Simulation summary

According to r2SCAN meta-GGA, cleavage fracture on (10-10) planes in InP [P63mc] (wurtzite structure, cut between atomic planes 2.41 Å apart, with In and P outermost on both sides) (remark: on a k-mesh that may miss the band edges) has a theoretical band gap at a rigid opening of 1.4 Å of 0.55 eV, a theoretical band gap at a rigid opening of 1.9 Å of 0.43 eV, a theoretical band gap at a rigid opening of 2.6 Å of 0.36 eV and a theoretical band gap at a rigid opening of 3.6 Å of 0.35 eV.

At the HSE06 on r²SCAN geometries level, O2Zr [Pca21] (polar orthorhombic structure, axes b < c < a, in shear on (001) along [010], other stresses relaxed) (remark: on a coarse k-mesh that may miss the band edges) shows a bandgap at the r2SCAN peak stress of 5.27 eV.

According to r2SCAN meta-GGA, an ordered alloy with C substituting for 1 of 16 Ge atoms in Ge [Fd-3m] (neutral Ge15C cell of symmetry F-43m, in shear on (111) along [11-2], other stresses relaxed) (remark: on a coarse k-mesh that may miss the band edges) has an energy gap Eg at the strain where the r2SCAN stress is largest (top of the filled states to bottom of the empty states, vanishing if the solute adds free electrons or holes) of 0.00 eV.

At the HSE06 on r²SCAN geometries level, Si [P63/mmc] (hexagonal-diamond structure, in shear on (10-10) along [-12-10], other stresses relaxed) (remark: on a coarse k-mesh that may miss the band edges) shows a bandgap at the r2SCAN peak stress of 0.00 eV.

At the HSE06 on r²SCAN geometries level, CdTe [F-43m] (in tension along [221], other stresses relaxed) (remark: on a coarse k-mesh that may miss the band edges) shows a bandgap at the r2SCAN peak stress of 1.00 eV.

According to HSE06 on r²SCAN geometries, AlN [F-43m] (in shear on (111) along [-1-12], other stresses relaxed) (remark: past the first instability in r2SCAN; on a coarse k-mesh that may miss the band edges) has a bandgap at the r2SCAN peak stress of 2.95 eV.

According to r2SCAN meta-GGA, BN [P63mc] (wurtzite structure, in shear on (10-10) along [-12-10], other stresses relaxed) (remark: on a k-mesh that may miss the band edges) has a theoretical band gap at 17.5% shear strain of 3.79 eV, a theoretical band gap at 21% shear strain of 3.30 eV, a theoretical band gap at 22.8% shear strain of 3.11 eV and a theoretical band gap at 23.6% shear strain of 3.06 eV.

According to r2SCAN meta-GGA, CSi [F-43m] (under a constant hydrostatic pressure of 4 GPa, in tension along [100], other stresses relaxed, stress and strain counted from the hydrostatic state) (remark: on a coarse k-mesh that may miss the band edges) has a bandgap at the r2SCAN peak stress of 0.00 eV.

At the r2SCAN meta-GGA level, LiO3Ta [R3c] (LiNbO3-type structure, in biaxial tension in (11-20), equal strains in the plane, free along its normal) (remark: on a k-mesh that may miss the band edges) shows a theoretical Eg at 0% in-plane biaxial strain of 4.34 eV, a theoretical Eg at 0.8% in-plane biaxial strain of 4.26 eV, a theoretical Eg at 2% in-plane biaxial strain of 4.17 eV, a theoretical Eg at 4% in-plane biaxial strain of 4.04 eV and a theoretical Eg at 6% in-plane biaxial strain of 3.93 eV.

According to r2SCAN meta-GGA, cleavage fracture on (100) planes in AsIn [F-43m] (cut between atomic planes 1.53 Å apart, with In outermost on one side and As on the other) (remark: on a k-mesh that may miss the band edges) has a theoretical band gap at a rigid opening of 0.15 Å of 0.00 eV, a theoretical band gap at a rigid opening of 0.3 Å of 0.07 eV, a theoretical band gap at a rigid opening of 0.45 Å of 0.00 eV, a theoretical band gap at a rigid opening of 0.6 Å of 0.00 eV, a theoretical band gap at a rigid opening of 0.8 Å of 0.00 eV and a theoretical band gap at a rigid opening of 1.05 Å of 0.00 eV.

According to r2SCAN meta-GGA, cleavage fracture on (100) planes in BaF2 [Fm-3m] (fluorite-type structure, a cut that shares one atomic plane's atoms between the two sides, with F outermost on both sides) (remark: this cut was chosen for its relaxed work, and a flat one may break fewer bonds; on a k-mesh that may miss the band edges) has a theoretical band gap at a rigid opening of 1.05 Å of 5.55 eV, a theoretical band gap at a rigid opening of 1.4 Å of 5.25 eV, a theoretical band gap at a rigid opening of 1.9 Å of 5.05 eV, a theoretical band gap at a rigid opening of 2.6 Å of 4.97 eV and a theoretical band gap at a rigid opening of 3.6 Å of 4.97 eV.

At the HSE06 on r²SCAN geometries level, CaO [Fm-3m] (in tension along [110], other stresses relaxed) (remark: past the first instability in r2SCAN; on a coarse k-mesh that may miss the band edges) shows a bandgap at the r2SCAN peak stress of 3.54 eV.